Computed values

crystal, space group, theory, minimum first-shell distance around As [Å], maximum first-shell As–neighbour separation r_max [Å]
Al4PAs2Sb, Pm, PBEsol, 2.445, 2.491
Al4As3Sb, Cm, PBEsol, 2.442, 2.499
Ga3InAs3Sb, Cm, r2SCAN, 2.422, 2.630
Al2Ga2InAs5, Cm, PBE, 2.471, 2.660
In6P5As, Cm, PBEsol, 2.609, 2.614
AlIn2Ga3As6, Cm, PBEsol, 2.427, 2.618
Al7GaAs4Sb4, Cm, PBEsol, 2.459, 2.505
Al8GaInAs10, Cm, PBE, 2.457, 2.646
CrPAs, C2/m, PBEsol, 2.448, 2.794
AlGa7P3As5, Cm, PBEsol, 2.423, 2.469
Ga8P5As3, Pm, PBE, 2.448, 2.478
Ga8As5Sb3, Cm, PBE, 2.467, 2.554
As4S3Se3, Cm, PBE+D3(BJ), 2.300, 2.801
InTaAs2Cl2, Pm, PBE+D3(BJ), 2.468, 2.667
NiAsSe3, C2/m, rev-vdW-DF2, 2.564, 2.683
Tl3AsSe2S, Cm, PBEsol, 2.252, 2.429